Computed values

- L21 Au2ZrIn(110): DFT (PBEsol) work function φ 4.59 eV